DFT results

Crystal & Symmetry & Functional & Softest optical mode frequency at q = 0 (negative if unstable) [cm^-1] \\
\hline
Ti₃Nb₂ & I4/mmm, tetragonal & PET-MAD-S 1.6 (machine-learned potential) & 90.12 \\
Zn₂ZrGe₂ & Cmcm, orthorhombic & PET-OMAD-S (machine-learned potential) & 68.69 \\
Nb5Mo4Al & P4/mmm & PBEsol & 53.89 \\
V₅Mo₇ & C2/m, monoclinic & PET-OMAD-S (machine-learned potential) & 110.0 \\
Pd7CuP2 & I4/mmm & PBEsol & 63.72 \\
La₂ScTe₂S₂ & I4/mmm, tetragonal & PBEsol & 34.30 \\
HfTi2Se6 & P-31m & rVV10 & 64.39 \\
Ti₂Pd₃Ag & P4/mmm, tetragonal & EAM (force field) & 64.64 \\
Cd2Hg3Te5 & Imm2 & PBEsol & 20.93 \\
ordered Hf₀.₂Ti₀.₈C & I4/mmm, tetragonal & PBEsol & 128.5 \\
Zr₆C₅ & C2/m, monoclinic & PET-MAD-S 1.6 (machine-learned potential) & 166.2 \\
FeCoGaSi & F4̄3m, cubic & PBEsol & 233.7 \\